Computed values

compound & symmetry & case & functional & remark & result \\
\hline
SrCa3Hf4O12 & Pm & Sb-on-Ca substitution (site 2 of 3), 1 in 6 & DFT (PBEsol) & - & substitution energy E_sub 6.17 eV \\
AuInSn & F-43m & Hg-on-In substitution, 1 in 8 & r²SCAN+D3(BJ) & doubtful & density of states within about 0.4 eV of the Fermi energy 0.299 states/eV per atom \\